* Zn₃Ag₂Sr₂ (C2/m, #12): r2SCAN color coordinate L* 86, CIELAB a* 2, CIELAB b* (+ yellow, − blue) 3, C*_ab 3
* CoY₃C₄ (P1̄, #2): r2SCAN color coordinate L* 74, CIELAB a* 1, CIELAB b* (+ yellow, − blue) 4, C*_ab 4